DFT-r2SCAN gives K3HS (R-3c) a volume of 26.7 Å³ per atom.